DFT results

formula & symmetry & method & E$_{vac}$ − E$_{F}$ [eV] \\
\hline
(114) tetragonal MgRuSn$_{4}$ surface & No. 140 & r2SCAN+rVV10 & 4.16 \\